Calculated properties

| Formula | System | Theory | Remark | Result |
|---|---|---|---|---|
| (2×1) phase of H-covered Si(001) | band of the Si-H stretch of SiH bonded to two Si and Sn (one mode per cell) at the reacting site before the step H* + H* → H2(g) (at neighbouring atoms of two dimers in one row (Si-H and Sn-H)), 2.4 nm² per periodic cell | rev-vdW-DF2 | not checked against measurements | infrared intensity (per cell, field normal to the surface) 18 km/mol |
| bare iridium (111) substrate | band of the torsion of CH3 bonded to N (mixed with the skeletal bend at Ir bonded to 9 Ir and N; skeletal bend at N bonded to two C and two Ir; one mode per cell) at the reacting site after the step SiMe3* → SiMe2* + Me* (earlier: SiMe3(NMe2) dissociates at its bond to NMe2), 1.0 nm² per periodic cell | PBEsol | not checked against measurements; the product may have lower forms | infrared intensity (per cell, field normal to the surface) 1.1 km/mol |
| amorphous InGaZnO4 with 6.9 OH/nm² | band of the rock of CH2 bonded to C and N (mixed with the rock of CH3 bonded to C; the higher in wavenumber of 2 such; one mode per cell) at the reacting site before the step O-SiH2(NEt2)* + H2O → O-SiH2(OH)* + HNEt2 (earlier: SiH2(NEt2)2 binds at O-H and loses NEt2 as HNEt2), 1.2 nm² per periodic cell | PBEsol | not checked against measurements; one small patch, and a learned potential made the glass | infrared intensity (per cell, field normal to the surface) 1.9 km/mol |
| α-cristobalite SiO2(101) with a single-silanol density of 4.9 nm⁻² | band of the antisymmetric C-H stretch of CH3 bonded to C (6 modes per cell) at the reacting site after the step O-H* + Hf(OEt)4 → O-Hf(OEt)3* + EtOH, 1.6 nm² per periodic cell | PBEsol | not checked against measurements; the product may have lower forms; rough, from few k-points | infrared intensity (per cell, summed over both in-plane directions) 89 km/mol |
| clean Si0.5Ge0.5(001)-2×1 | band of the bend of SiH bonded to two Ge and Si (mixed with the twist of SiH2 bonded to C and Si; 3 modes per cell) at the reacting site after the step SiH3CH3(g) → SiH2CH3* + H* (at the two atoms of one dimer (bare Si and bare Si)), 2.5 nm² cell | r²SCAN+rVV10 | not checked against measurements; the product may have lower forms | infrared intensity (per cell, field normal to the surface) 0.4 km/mol |
| pristine Ge(001)(2×1) | band of the wag of SiH2 bonded to Ge and Si (mixed with the twist of SiH2 bonded to Ge and Si; rock of SiH3 bonded to Si; one mode per cell) at the reacting site after the step Si2H6(g) → Si2H5* + H* (at neighbouring atoms of two dimers in one row (bare Ge and bare Ge)), 2.6 nm² per periodic cell | rev-vdW-DF2 | not checked against measurements; the product may have lower forms | infrared intensity (per cell, field normal to the surface) 15 km/mol |
| amorphous Si3N4 with 4.3 NH2 and 4.3 NH per nm² | band of the twist of NH2 bonded to Hf and Si (one mode per cell) at the reacting site after the step N-H* + HfCl4 → N-HfCl3* + HCl, 1.2 nm² cell | r²SCAN+rVV10 | not checked against measurements; one small patch, and a learned potential made the glass; the product may have lower forms | infrared intensity (per cell, field normal to the surface) 0.0 km/mol |
| bare Ru(0001) | band of the symmetric N-C stretch of CH3 bonded to N (4 modes per cell) at the reacting site after the step Hf(NMe2)4 → Hf(NMe2)3* + NMe2*, 1.0 nm² cell | PBEsol | not checked against measurements; the product may have lower forms | infrared intensity (per cell, field normal to the surface) 39 km/mol |
| hydroxylated monoclinic HfO2(-111), with 2.3 terminal OH and 2.3 bridging OH per nm² | band of the bend of OH bonded to Hf (one mode per cell) at the reacting site before the step O-H* + Si(nPr)Cl3 → O-Si(nPr)Cl2* + HCl, 1.3 nm² cell | r²SCAN+rVV10 | not checked against measurements | infrared intensity (per cell, field normal to the surface) 23 km/mol |
| Mo(110)-(2×1)-O surface, 0.5 ML O in threefold hollows | band of the antisymmetric Mo-O stretch of O bonded to three Mo and Si (the higher in wavenumber of 2 such; one mode per cell) at the reacting site after the step SiMe3(NMe2) → SiMe3* + NMe2*, 1.1 nm² per periodic cell | rev-vdW-DF2 | not checked against measurements; the product may have lower forms | infrared intensity (per cell, field normal to the surface) 0.0 km/mol |
| bare W(110) | band of the skeletal bend at N bonded to two C and two W (mixed with the skeletal bend at W bonded to N and 10 W; the 3rd highest in wavenumber of 3 such; one mode per cell) at the reacting site after the step SiMe3(NMe2) → SiMe3* + NMe2*, 1.1 nm² cell | rev-vdW-DF2 | not checked against measurements; the product may have lower forms | infrared intensity (per cell, field normal to the surface) 0.0 km/mol |
| bare cobalt (0001) substrate | band of the antisymmetric C-H stretch of CH2 bonded to C and S (mixed with the antisymmetric C-H stretch of CH3 bonded to C; one mode per cell) at the reacting site after the step EtSH → SEt* + H* (EtSH dissociates at a bond to H), 0.8 nm² per periodic cell | PBEsol | not checked against measurements; the product may have lower forms | infrared intensity (per cell, field normal to the surface) 0.0 km/mol |
| AlN(10-10) with all Al on-top sites singly occupied by NH2 and all N on-top sites by H | band of the rock of NH2 bonded to Al (mixed with the wag of NH2 bonded to Al; the higher in wavenumber of 2 such; one mode per cell) at the reacting site after the step N-H* + HfCl4 → N-HfCl3* + HCl, 0.9 nm² per periodic cell | r²SCAN+rVV10 | not checked against measurements; noisy force constants; the product may have lower forms | infrared intensity (per cell, field normal to the surface) 0.5 km/mol |
| clean Si0.25Ge0.75(001)-(2×1) surface | band of the umbrella of SiH3 bonded to Si (one mode per cell) at the reacting site after the step Si2H6(g) → Si2H5* + H* (at the two atoms of one dimer (bare Si and bare Si)), 2.5 nm² per periodic cell | r²SCAN+rVV10 | not checked against measurements; the product may have lower forms | infrared intensity (per cell, field normal to the surface) 8.4 km/mol |
| hydroxylated α-Al2O3(0001) with a bridging OH density of 15.3 nm⁻² | band of the bend of OH bonded to three Al (the lower in wavenumber of 2 such; one mode per cell) at the reacting site after the step O-SiMe3* + AlMe3 → O-AlMe2* + SiMe4 (earlier: SiMe3(NMe2) binds at O-H and loses NMe2 as HNMe2), 1.4 nm² per periodic cell | PBEsol | not checked against measurements; the product may have lower forms; less sure, as it couples to atoms that were held; rough, from few k-points | infrared intensity (per cell, summed over both in-plane directions) 280 km/mol |
| (110) face of zinc-blende ZnS covered with one H2S per outermost zinc atom, with one in three molecules dissociated into SH and H | band of the S-H stretch of SH bonded to Zn (one mode per cell) at the reacting site before the step S-H* + MoO2Cl2 → S-MoO2Cl* + HCl, 1.2 nm² per periodic cell | PBEsol | not checked against measurements | infrared intensity (per cell, field normal to the surface) 0.1 km/mol |